Formula & Case & Method & Nearest-neighbour distance dNN of N (neighbour: Sn), charge -1 [Å] \\
\hline
romarchite (tin(II) oxide) & interstitial N atom & r2SCAN+rVV10 & 1.97 \\